Formula, Space group, System, Method, Mass density [g/cm3], Mean nearest-neighbour distance [angstrom], a-axis lattice constant [angstrom], b-axis lattice constant [angstrom], c [angstrom], Lattice angle β of the conventional cell [°]
monoclinic Au2ClF3, #5, "C2 ordered phase, 38% dissimilar pairs", rVV10, 7.216, 2.129, 12.30, 6.705, 6.205, 119.0